rev-vdW-DF2 gives Al(acac)Cl2 adsorbed on Al/Cu-terminated η2-CuAl(001) (axes b < c < a) (acac: acetylacetonate) (remark: this method missed its lab check) an adsorption energy (negative if bound) of -2.38 eV and a formation energy (against Al(s), CH4(g), H2O(g), HCl(g) and H2(g)) of -1.28 eV.

r²SCAN gives Co substituting for Ni at the Σ5 (210)[001] symmetric tilt grain boundary in fluorite NiSi2 (substituting on the most compressed Ni site, one solute atom per 1.30 nm²) (remark: not checked against measurements) a segregation energy from a substitutional site in bulk NiSi2 (negative if bound) of 0.33 eV.

LDA predicts that SnS-structured monolayer SiGeSeTe with Si and Te uppermost and Ge and Se lowermost (after relaxation of an initially polar structure) (remark: not checked against measurements; another form is lower than the polar one) has a lattice constant along the armchair axis of 4.077 Å, a lattice constant along the zigzag axis of 3.978 Å, a thickness between its outer atomic planes of 2.76 Å, a polar displacement of the metals along the armchair axis of 0.227 Å, an in-plane 2D polarization of 329 pC/m and an electrostatic potential step (vacuum above minus below) of -0.083 V.

DD-PBE0 on HSE06 geometries predicts that the Cu-Mg pair (Cuᵢ–Mg_Al) in α-Al₂O₃ (space group R3̄c, no. 167) (charge +1, spin 1/2, about C1 symmetry, nucleus: Cu with 6 O at 1.94 to 2.09 Å, 1 Mg at 2.20 Å and 1 Al at 2.26 Å, part of the defect and with the most spin) has a net spin on the atom (in its Voronoi cell) of 0.740 electrons.

r2SCAN+rVV10 predicts that a Cl atom (bonded to Zr, and to 2 Hf of the surface) of intact adsorbed ZrCl4 on bare monoclinic-phase HfO₂ (001) substrate (adsorbate coverage of 0.95 per nm²) (remark: the surface is metastable, as it has a lower form; partly dissociated, with a bond stretched by over 18%; a bond of the surface opens) has a bond length Cl-Zr of 2.76 Å, a shortest bond length Cl-Hf (to the surface) of 2.63 Å, a longest bond length Cl-Hf (to the surface) of 2.94 Å and a height above the adsorbate-free surface's top heavy atom of 0.6 Å.

LAK with a full core hole on r2SCAN geometries predicts that a hydroxyl's O at interstitial H (charge +1) in amorphous In-Ga-Zn oxide (In:Ga:Zn = 3:2:1) (remark: such values missed their lab check; a learned potential made the glass; some sites include a lasting rearrangement of the glass) has an onset of the O K-edge absorption (where the cross-section reaches 0.25 Mb, with 1 eV broadening, calibrated to ZnO's measured peak, mean over 32 sites) of 533.51 eV, an onset of the O K-edge absorption (where the cross-section reaches 0.25 Mb, with 1 eV broadening, calibrated to ZnO's measured peak, lowest of 32 sites) of 532.50 eV, an onset of the O K-edge absorption (where the cross-section reaches 0.25 Mb, with 1 eV broadening, calibrated to ZnO's measured peak, highest of 32 sites) of 534.24 eV, a scatter (1σ) of the onset of the O K-edge absorption (over 32 sites) of 0.35 eV, an onset of the O K-edge absorption (where the cross-section reaches 0.25 Mb, with 1 eV broadening, calibrated to ZnO's measured peak, mean over the 3 sites where it's bonded to 1 Ga and 1 Zn) of 533.65 eV and an onset of the O K-edge absorption (where the cross-section reaches 0.25 Mb, with 1 eV broadening, calibrated to ZnO's measured peak, mean over the 4 sites where it's bonded to 2 In) of 533.20 eV.

HSE06 on r2SCAN geometries gives an In atom (bonded to 5 O and 1 H; to 5 O without the defect; 1.89 Å from the defect) at interstitial H (charge -1; as H on metal; nearest metals In at 1.9 Å, Ga at 1.9 Å, Zn at 2.0 Å, Ga at 3.1 Å and Ga at 3.3 Å) in amorphous In-Ga-Zn oxide (In:Ga:Zn = 1:3:2) (remark: such values missed their lab check, which had only other elements; a learned potential made the glass; usually not the lowest form at this charge) a quadrupole coupling C_Q of ¹¹⁵In of 163 MHz.

PBEsol + Landauer transport predicts that Ni solute at a symmetric Σ11 (113)/[11̄0] tilt boundary in BCC Mo (sitting substitutionally on Mo positions, solute excess counted as 3.04 solute atoms per nm²) (remark: the same calculation in r2SCAN missed its lab check on pure metals' clean boundaries; may not be converged) has a specific resistance added to the clean boundary's of 0.164 fΩ m², a specific resistance of 0.981 fΩ m², a mean electron reflection probability of 55.3 % and a Landauer conductance per area of 0.5631 ×10¹⁵ S/m².

r2SCAN molecular dynamics predicts that one impact of a neutral 25 eV Ar atom on (111) face of silicon with one chlorine atom bonded to each outermost atom (incident along the surface normal, on a trajectory passing 1.72 Å from the Cl atom 2.1 Å above the top and 1.72 Å from the Si atom at the top, substrate at 0 K, depth measured down from the topmost host atom, negative above it) (remark: one trajectory, not a mean) has a distance from the projectile to its nearest atom (at 210.6 fs) of 3.94 Å.

ωB97M-V/SMD//B3LYP-D4 gives the aqueous H₂O₂ etch step on an oxidized Hf nitride surface (cluster Hf(OH)₃-NHHf(OH)₃, Hf-N bond broken, O-O bond kept) (3 additional explicit water molecules, 1 M etchant, pathway in which the metal first binds the incoming group) (remark: this method missed its lab check; the metal has fewer neighbors than in many solids, so may react far more easily than its film; the metal may hold too few waters; ωB97M-V's barriers on metals are below measured ones; forms with a further bridge, which can be much lower, were left out) a Gibbs energy barrier at 25 °C (largest rise from the reactants or any minimum reached first) of 68.6 kJ/mol and a log10 of the Eyring rate per bond in s⁻¹ (25 °C, 1 mol/L of etchant) of 0.8.

r2SCAN+rVV10 gives a single Os adatom at a B step (with a triangular microfacet) of Os(0001) (remark: this method missed its lab check on barriers) a hopping barrier on the upper terrace of 0.789 eV, a hopping barrier along the step's foot of 0.982 eV, a barrier for descending the step by a hop, from its upper edge of 0.544 eV, a Ehrlich-Schwoebel barrier by a hop (descent saddle less terrace saddle) of -0.056 eV, a barrier for descending the step by exchange, from its upper edge of 0.815 eV and a Ehrlich-Schwoebel barrier by exchange (descent saddle less terrace saddle) of 0.216 eV.

PBEsol ΔSCF on r2SCAN+rVV10 geometries gives an Al atom (bonded to C and 2 Cl, and to Si of the surface) of intact adsorbed AlMeCl2 on NiSi(010) (clean surface, Pnma indexing, b = shortest axis) (adsorbate coverage of 0.89 per nm²) (remark: not checked against measurements; the thin slab distorts; the surface is metastable, as it has a lower form; at best metastable, as a reacted form is lower) a core-level Al 2p3/2 binding-energy shift (relative to Al bonded to C and 2 Cl in gaseous AlMeCl2, after adding the adsorbate-free surface's work function) of -3.20 eV.

LAK with a full core hole on r2SCAN geometries predicts that an O atom (neighbours Ga at 1.82 Å (which has 4 O), In at 2.21 Å (7 O), In at 2.22 Å (5 O); 2.97 Å from the defect) at an O vacancy (charge 0; the missing O was bonded to 1 In and 2 Ga; nearest metals In at 1.7 Å, Ga at 1.8 Å, Ga at 2.8 Å, Ga at 3.1 Å and In at 3.3 Å) in amorphous ternary oxide containing indium and gallium in a mole ratio of 1 to 2 (broadening = 1 eV, energy calibrated to expt. ZnO peak) (remark: such values missed their lab check; a learned potential made the glass; includes a lasting rearrangement of the glass) has an onset of the O K-edge absorption (where the cross-section reaches 0.25 Mb) of 531.68 eV, a centroid of the O K-edge absorption (over 528 to 548 eV) of 538.44 eV, a peak energy of the O K-edge absorption (1st of 6 peaks) of 533.3 eV, a peak energy of the O K-edge absorption (2nd of 6 peaks) of 535.1 eV, a peak energy of the O K-edge absorption (3rd of 6 peaks) of 537.0 eV and a peak energy of the O K-edge absorption (4th of 6 peaks) of 539.5 eV.

r2SCAN on r2SCAN+rVV10 geometries predicts that an O atom (in O2; bonded to O, and to Ge of the surface; one of 2 alike) of reacted O2 (inserted into a surface Ge-Ge bond) on germanium (100) surface in the 2×1 reconstruction with one hydrogen atom bonded to each dimer atom (adsorbate coverage of 0.78 per nm²) (remark: other products may be lower; less sure, as electrons probably drifted into a level that the hole pulls down) has a Bader charge of O (with the core hole, counting its charge) of -0.39 e and an adsorbate's gain of Bader electrons with the core hole (which overstates the charge transfer) of 0.61.

PBE0-D3(BJ)//ωB97X-D3(BJ) gives the gas-phase dissociative ionization e⁻ + AsMe2(OiPr) → AsMe(OiPr) + CH3⁺ + 2 e⁻ (remark: not checked against measurements) a thermochemical threshold energy at 0 K of 12.61 eV.

transition-state theory on RPBE//r2SCAN+rVV10 predicts that the reaction O-Hf(C5H5)(NMe2)2* + MeOH → O-Hf(C5H5)(NMe2)(OMe)* + HNMe2 (co-reactant's ligand exchange; following O-H* + HfCp(NMe2)3 → O-Hf(C5H5)(NMe2)2* + HNMe2; the grafted Hf is bonded to one O of the surface) on α-cristobalite SiO₂(101) with single silanols (one OH per surface Si) at 4.9 per nm² (1.63 nm² simulation cell) (remark: r2SCAN+rVV10 missed its lab check on barriers; a higher saddle may lie on the way; a lower path may exist) has a log10 of the rate constant of crossing the barrier in s⁻¹ (from the adsorbed state, 300 °C) of 8.4 and a log10 of the rate constant of crossing the barrier in s⁻¹ (from the adsorbed state, 400 °C) of 9.1.

DD-r2SCAN gives a Pd dopant on a Ga site in GaP (μ_tot(q = 0) = 3 μB, μ_tot(q = -1) = 2 μB) (remark: the spin is unsure; such values missed their lab check) a vertical emission energy if radiative (electron capture at charge 0) of 1.33 eV, a vertical photoionization energy (electron release from charge -1) of 1.71 eV, a vertical emission energy if radiative (hole capture at charge -1) of 0.65 eV and a vertical photoionization energy (hole release from charge 0) of 1.02 eV.

ωB97X-D3(BJ) gives the transition state of the gas-phase protolysis TaH3Cp2 + HBr → TaH2Cp2Br + H2 (singlet path) a magnitude of the imaginary frequency of 493 cm-1, a Ta-H distance (additional bond between the two reactants) of 2.62 Å, a Ta-H Mayer bond order (additional bond between the two reactants) of 0.14 and a total Hirshfeld charge on the first reactant's atoms of 0.51 e.

r2SCAN on r2SCAN+rVV10 geometries predicts that the reaction Ge-Se + H2O → Ge-OH + H-Se of one molecule with one Ge-Se bond in amorphous GeSe2 (at one 2.39 Å bond picked as typical, with the attacked Ge bonded to 4 Se, and the leaving Se to 2 Ge at an angle of 78° to the bond) (remark: the same calculation in r2SCAN+rVV10 missed its lab check on reaction energies; a learned potential made the glass) has a reaction energy (from the free gas and the empty glass, negative if favourable) of 0.57 eV.

ωB97M-V//r2SCAN+rVV10 predicts that the reaction Hf(Me2amd)2* + F* + H(Me2amd)(g) → Hf(Me2amd)3* + HF(g) (Me2amd = N,N'-dimethylacetamidinate) at the added Hf atom (originally bonded to 6 F) on HfF₄(100) carrying one additional HfF₄ formula unit (in-plane supercell area: 1.52 nm2) (remark: not checked against measurements; a state may be metastable) has a reaction energy of the ligand's uptake of 0.24 eV.

HSE gives a Bi dopant on an Y site in YAl₃N₄ (space group Cm, no. 8) (chemically ordered alloy) (remark: a charge may not be stable) a lowest stable charge of -1 e.

rev-vdW-DF2 predicts that the reaction Ni(CH3CH(CH2)CH3)Cl* → NiCl* + CH3CH(CH2)CH3* on Al-terminated Ni2Al3(10-11) (remark: this method puts whole depositions too far uphill) has a reaction energy (each species adsorbed separately) of -0.33 eV.

HSE predicts that As on Si's site next to B on C's site in 4H-SiC (space group P63mc) (in its lowest form at each charge) (remark: not checked against measurements) has a change in formation energy at a hydrostatic volume change of -1.5% (charge 0) of 146 meV, a change in formation energy at a hydrostatic volume change of +1.5% (charge 0) of -144 meV, a change in formation energy at -2% biaxial strain in the (001) plane (charge 0) of 352 meV, a change in formation energy at +2% biaxial strain in the (001) plane (charge 0) of -336 meV, a change in formation energy at -1% strain under uniaxial stress along [100] in the most favourable orientation (charge 0) of 67 meV and a change in formation energy at +1% strain under uniaxial stress along [100] in the most favourable orientation (charge 0) of -71 meV.

ωB97M-V/SMD//B3LYP-D4 gives the second intermediate in the aqueous cleavage of the Ge-N bond of GeF3-NH2 (a cluster model of the oxidised surface of a nitride of Ge) by HF (3 further explicit waters, etchant at 1 mol/L, associative path; at this point: adduct) a Ge-N Wiberg bond order (bond to the leaving group) of 0.61, an intrinsic atomic orbital charge on the central Ge of 1.93 e and an intrinsic atomic orbital charge on the leaving N of -0.77 e.